{"formula": "YSb5O12", "sg": "R-3m", "xc": "r2SCAN with spin–orbit coupling", "Eg (r2SCAN+SOC) [eV]": 3.89}
{"formula": "Hf2Pd2GaBi", "sg": "I-42d", "xc": "r2SCAN with spin–orbit coupling", "Eg (r2SCAN+SOC) [eV]": 0.41}
{"formula": "CsPbAs", "sg": "R3m", "xc": "r2SCAN with spin–orbit coupling", "Eg (r2SCAN+SOC) [eV]": 0.41}
{"formula": "KLiS2O7", "sg": "P-1", "xc": "r2SCAN with spin–orbit coupling", "Eg (r2SCAN+SOC) [eV]": 6.51}
{"formula": "C10H18N2O6", "sg": "P2_1", "xc": "r2SCAN with spin–orbit coupling", "Eg (r2SCAN+SOC) [eV]": 3.06}
{"formula": "K2PbHfTe4", "sg": "P2/m", "xc": "r2SCAN with spin–orbit coupling", "Eg (r2SCAN+SOC) [eV]": 0.43}
{"formula": "YWN3", "sg": "Ama2", "xc": "r2SCAN with spin–orbit coupling", "Eg (r2SCAN+SOC) [eV]": 1.77}
{"formula": "Pb3CdF8", "sg": "Pm-3m", "xc": "r2SCAN with spin–orbit coupling", "Eg (r2SCAN+SOC) [eV]": 4.43}